DFT results

With HSE06 ΔSCF on r2SCAN+rVV10 geometries, we obtain for a surface Hf atom (bonded to 5 O, and to O of the adsorbate; 0.8 Å below the adsorbate-free surface's top heavy atom; one of 2 alike) beside intact adsorbed Si(OEt)4 on pristine monoclinic HfO2(001) (coverage 0.95 × 10¹⁴ cm⁻²) (remark: its lab check passed, but had no case like this; the surface is metastable, as it has a lower form; partly dissociated, with a bond stretched by over 18%; at best metastable, as a reacted form is lower; less sure for a transition metal in a compound) a Hf 4f7/2 CLS relative to the substrate component of 0.04 eV.